Calculated properties

r2SCAN+U+rVV10 predicts that NaCuNi2F7 in C2/c, no. 15 has a computed minimum direct band gap of 1.91 eV.
r2SCAN, calibrated predicts that Fe3Al2Si4 in Cmcm (element: Fe) has a δIS(⁵⁷Fe) of 0.09 mm/s.
a photovoltaic cell's simulation (drift-diffusion, with HSE06's gap and AMSET on r2SCAN's bands) gives SiAs4Se8 in P-4 (light: 638, lifetime: 1, gap: HSE06, bands: semilocal) a PCE under a 638 nm laser of 30.6 %, a PV cell open circuit voltage under laser light (λ = 638 nm) of 1.16 V, a short-circuit responsivity under a 638 nm laser of 433 mA/W and a FF (laser, λ = 638 nm) of 61 %.
r2SCAN+rVV10 gives LuRuGe in Pnma, no. 62 a crystallographic density Dx of 10.96 g/cc, an energy relative to the most stable decomposition products of 39 meV per atom, a cohesive energy (E_coh) of 5.89 eV/atom and a density of states at the Fermi energy of 0.77 per eV per atom.
r2SCAN+DMFT at 600 K gives Zr2TiN2 in C2/m a relative DMFT spectral weight of the magnetic ions at the poorer gap edge (taken as 0 for no gap or a gap set by a wide band) of 0.00 %.
diffusion Monte Carlo on cohesion (with LDA's fixed nodes) gives cubic BaSnO3 a DMC cohesive energy of 5.24 eV/atom.
BEEF-vdW predicts that Li7TaO6 in P1, no. 1 (compare: mixture) has a BEEF-vdW formation energy of -2.270 eV/atom, a σ(ΔEf) over the BEEF-vdW ensemble of 0.268 eV/atom, an uncertainty in the energy above the competing-phase mixture of 7 meV per atom and an ensemble probability of stability against decomposition into its competing phases of 3 %.
r²SCAN gives the (011) surface of Cs2Ba2O3 in P21/c (remark: perhaps lowered by a distortion) a surface energy per unit area of 0.32 J m-2.
r2SCAN+rVV10 predicts that LaBiOS2 in P4/nmm has a net magnetic moment μ of 0.00 μB/atom.
r²SCAN predicts that Ca6Zn2N in Fm-3m, no. 225 has an E_f of -0.38 eV/atom.
r2SCAN+rVV10 gives Mg5O4(OH)2 in P-3m1 an E_f of -2.58 eV/atom.
r2SCAN+rVV10 gives the (0001) surface plane of SiAsSe3 in R-3, no. 148 an ionization energy of 5.68 eV.
r2SCAN+rVV10 predicts that the (120) surface plane of Hf5Te4 in I4/m, no. 87 has a surface energy per unit area of 0.93 J m-2.
r²SCAN gives Nb2Cr2C3 in C2/m, no. 12 a crystallographic density Dx of 6.95 g/cc, an energy relative to the most stable decomposition products of -6 meV per atom, a cohesive energy (E_coh) of 6.47 eV/atom and a density of states at the Fermi energy of 0.30 per eV per atom.
diffusion Monte Carlo on cohesion (with LDA's fixed nodes) predicts that MgAl2Te4 in I-4 has a DMC cohesive energy of 3.40 eV/atom.
r²SCAN predicts that rock salt ZrN has a net magnetic moment μ of 0.00 μB/atom.
r²SCAN gives the (410) surface plane of TaCoB2 in Pnma, no. 62 (no spin) a surface energy per unit area of 3.27 J m-2.
AFQMC on cohesion (against r2SCAN) predicts that cubic KAlO2 has an AFQMC correction to the cohesive energy of 0.00 eV/atom.
r²SCAN gives C14 MgCo2 a G of 56 GPa and a modulus of elasticity of 146 GPa.
HSEsol predicts that WMoO4 in P-1, no. 2 has a computed Eg of 0.39 eV.
r²SCAN predicts that the (041) surface of Zr2Ni3Ga5 in Cmc21 (no spin) has a surface energy per unit area of 1.69 J m-2.
r²SCAN gives Fe13Ga3 in Amm2 an E_f of -0.08 eV/atom.
the RPA on a reaction (on r2SCAN's orbitals) predicts that RhAs2 in P21/c has a reaction energy ΔE_RPA for decomposition releasing As(s) of 0.66 eV per As atom.
r2SCAN+rVV10 predicts that PdCrTe4 in P2/m, no. 10 has a net magnetic moment μ of 0.00 μB/atom.
r²SCAN gives the (111) surface plane of Cu2MnSiTe4 in I-42m, no. 121 (remark: may be polar) a surface energy per unit area of 0.43 J m-2.
r²SCAN gives B2 CoGa in Pm-3m, no. 221 an E_f of -0.19 eV/atom. As measured, it has a formation enthalpy of -71 kJ/mol (B2).
HSE06 predicts that wurtzite-kesterite Cu2ZnSiS4 has a computed Eg of 3.06 eV. Experiment gives Cu2ZnSiS4 (α, orthorhombic) a band gap of 3.25 eV.
r2SCAN+U predicts that Ca2MnTaO6 in P21/m, no. 11 has an E_f of -3.08 eV/atom.
revTPSS predicts that V2Ga5 in P4/mbm, no. 127 has a computed Eg of 0.00 eV. In the lab, V2Ga5 (P4/mbm) shows a band gap of 0 eV (Mn2Hg5 type, a metal, no gap).
r²SCAN gives SrO3 in Aea2 a bulk modulus B of 65 GPa.
r²SCAN gives GaTi3N2 in P63/mmc, no. 194 a G of 128 GPa and a modulus of elasticity of 315 GPa.
r²SCAN gives K2Ag3Pb2O6 in P-31m a G of 19 GPa and a modulus of elasticity of 53 GPa.